First-principles data

According to r2SCAN meta-GGA, the Hf_Sb defect in Ag3SbTe4 (space group Pmn2_1, #31) (sublattice concentration 1/4) has a substitution energy of -1.93 eV.
At the BLYP level, the neutral V_Be defect (14-fold site) in NbBe12 (space group I4/mmm, #139) (niobium-rich, 52 atoms/cell) (remark: doubtful: it includes the strain energy of another functional's geometry) shows a defect formation energy of 1.06 eV.
At the HSE06 hybrid DFT level, a neutral Ag interstitial in Ag14GaSn (space group Amm2) (32-atom cell) shows a density of electronic states g(E) within roughly 0.4 eV on either side of the Fermi level of 0.212 states/eV per atom.
At the DFT-LDA level, a (11-20)-oriented surface of Zr4AsN2S (space group P-6m2, #187) (film thickness 8.4 Å) (remark: doubtful: it includes the strain energy of another functional's geometry) shows a surface energy of 2.09 J m⁻².
At the DFT-LDA level, IrZn7Cr (space group Imm2, #44) shows a density of electronic states g(E) within roughly 0.4 eV on either side of the Fermi level of 0.455 states/eV per atom, a degree of spin polarisation around EF of 2.54 % and a maximum atom-resolved spin moment of 2.838 μ_B.
At the PBEsol+D3(BJ) level, the Sn_P defect in ordered AlP0.125As0.75Sb0.125 (space group Pmm2, #25) (sublattice concentration 1/4) shows a theoretical widest DOS gap near the Fermi level EF of 0.448 eV and a theoretical energy of the lowest unoccupied state relative to the highest occupied state of 0.000 eV.
At the HSE06 hybrid DFT level, a (110)-oriented surface of ZnNi2V (space group P4/mmm, #123) (film thickness 3.6 Å) shows a theoretical E_gap of 0.00 eV.
According to DFT (PBEsol), the (110) surface of HfAu5 (space group C2/m) (14.4 Å film) has a density of electronic states g(E) within roughly 0.2 eV on either side of the Fermi level of 0.436 states/eV per atom.
At the vdW-DF3-opt2 level, a (001)-oriented surface of HgNa2F4 (space group C2/m, #12) (film thickness 10.2 Å) (remark: doubtful: it includes the strain energy of another functional's geometry) shows a surface energy of 0.32 J m⁻².
At the DFT (PBEsol) level, a (110)-oriented surface of Ni2MnSc3 (space group P4/mmm, #123) (film thickness 8.8 Å) shows a WF of 3.48 eV.
At the r2SCAN meta-GGA level, a (10-11)-oriented surface of Ag2CaLi2P2 (space group R-3m, #166) (film thickness 10.9 Å) shows a nearest-neighbor distance averaged over all atoms of 2.548 angstrom, a slab thickness d between the centres of the outermost atoms of 10.07 angstrom and a minimum distance between any two atoms of 2.425 angstrom.
At the r2SCAN meta-GGA level, Rb2Se5 (space group C2/m) shows a lattice constant a of 11.06 angstrom, a cell length b of 8.556 angstrom and a c lattice constant of 5.207 angstrom.
At the HSE06+D3(BJ) level, a two-dimensional crystal of ordered Hf0.5Ti0.5Se2 (space group C2/m, #12) (2-layer stack) shows a theoretical E_gap of 0.59 eV.
At the DFT (PBEsol) level, Ni2Zr2GeSb (space group I-42d, #122) shows a formation energy per atom of -0.76 eV atom⁻¹.
At the vdW-DF2 level, the neutral Nb_i defect in Al5NbTi4 (space group Cm, #8) (30-site supercell) (remark: doubtful: a label or description may not fit the structure that was computed) shows a density of electronic states g(E) within roughly 0.4 eV on either side of the Fermi level of 0.784 states/eV per atom.
According to r2SCAN meta-GGA, a (110)-oriented surface of zincblende ZnPo (film thickness 15.5 Å) has an ionization potential of 4.88 eV.
At the vdW-DF-cx level, the Sb_Si defect in MnCu2SiSe4 (space group I-42m, #121) (sublattice concentration 1/4) shows a total spin magnetic moment of the cell of 19.04 μ_B and a maximum atom-resolved spin moment of 4.497 μ_B.
According to r2SCAN meta-GGA, a neutral Se vacancy (site 1 of 2) in YScCu2O2Se2 (space group P4mm) (32-atom cell) has a theoretical widest DOS gap near the Fermi level EF of 1.182 eV and a theoretical energy of the lowest unoccupied state relative to the highest occupied state of 1.182 eV.
At the TM level, a (001)-oriented surface of PtSTe (space group P2_1/m, #11) (film thickness 13.4 Å) shows a WF of 4.69 eV.
At the r2SCAN meta-GGA level, the Cr_Ta defect (6-fold site) in epsilon-TaN (space group P-62m, #189) (Cr doping level: 5.56%) shows a lattice constant a of 5.194 angstrom, a c lattice constant of 2.905 angstrom and a lattice volume change on a per-atom basis of -0.406 %.
At the r2SCAN meta-GGA level, a (110) film of TaAu2Cu (about 8 Å thick, with Ag for the outermost Au) shows a WF of 4.24 eV.
According to MGGAC, the Cd_Zn defect (8-fold site) in AlZn3Ag4Ca2 (space group C222, #21) (sublattice concentration 1/9) (remark: doubtful) has a density of electronic states g(E) within roughly 0.4 eV on either side of the Fermi level of 0.398 states/eV per atom.
At the r2SCAN meta-GGA level, the Rh_Si defect in eulytite (Bi4Si3O12) (sublattice concentration 1/6) shows a total spin magnetic moment of the cell of 1 μ_B and a maximum atom-resolved spin moment of 0.579 μ_B.
At the HSE06 hybrid DFT level, a neutral O interstitial in In5P3AsSb (space group Cm) (30-atom cell, from the pure elements) shows a defect formation energy of -1.31 eV.